DFT results

Y2Sc3GaN6 [C2/m], (100)-oriented surface, thickness t = 13.7 Å by r2SCAN => electron affinity 2.3 eV
Tl3AsSe3 (thallium arsenic selenide) [R3m], (11-20)-oriented surface, thickness t = 9.8 Å by r2SCAN => ionisation energy 4.8 eV
CuV2F12 [P-1], two-dimensional (2D) nanosheet, 2-layer by BEEF-vdW => electron affinity 7.7 eV
Pu2ZnGa3 [R-3m] by PBEsol => net magnetization 1.8 μ_B/atom
orthorhombic YFO, (100)-oriented surface, thickness t = 11.1 Å by r2SCAN => vacuum work function 4.2 eV
CsCu2Cl2I [P2_1/m], neutral I self-interstitial (I_i), pure-element reservoirs, 24-atom supercell by LDA (remark: doubtful: it includes the strain energy of another functional's geometry) => E_f -0.2 eV
CoPt2 [I4/mmm], (100)-oriented surface, thickness t = 4.0 Å by PBEsol => calculated bandgap 0.0 eV
TiAl3N4 [I4/mmm], (100)-oriented surface, thickness t = 10.3 Å by PET-OMAD-S (machine-learned potential) => surface energy 1.3 J/m^2
Sc3Cu4Ge4 [Immm] by r2SCAN => a 4.005 angstrom, length of lattice vector b 6.508 angstrom, c lattice constant 13.28 angstrom
V4Se3S5 [Cm] by LDA => electronic DOS in a window of about ±0.4 eV centered on the Fermi energy 0.683 states/eV per atom, spin polarization near the Fermi level 4.98 %, highest spin magnetic moment among all atomic sites 0.563 Bohr magnetons
CaZn [R-3m] by HSEsol => electronic DOS in a window of about ±0.2 eV centered on the Fermi energy 0.621 states/eV per atom, average electron speed at the Fermi level 5.995 10⁵ m/s
Pb6Se5Te [Pmmm], neutral Se monovacancy (VSe) (site 1 of 3), pure-element reservoirs, 24-atom supercell by PBEsol => E_f 2.2 eV